Simulation summary

We ran rev-vdW-DF2 on the elementary step MoO$_2$Br$_2$* + * → MoO$_2$Br* + Br* on tetragonal MoSi$_2$(112) with Si termination and found that its d$_{TS}$(Mo-Br), breaking bond is 3.33 Å, its imaginary frequency of the transition state (magnitude, rigid slab) is 42 cm-1, its q$_{Bader}$(ads) at the TS is -2.69 e and its zero-point vibrational energy correction to the forward reaction barrier is -0.02 eV.

We ran rev-vdW-DF2 on the decomposition of surface-bound MoOBr to surface-bound MoO and bromine adatom on Mo(321) and found that its d$_{TS}$(Mo-Br), breaking bond is 2.98 Å, its imaginary frequency of the transition state (magnitude, rigid slab) is 48 cm-1, its q$_{Bader}$(ads) at the TS is -1.23 e and its zero-point vibrational energy correction to the forward reaction barrier is -0.01 eV.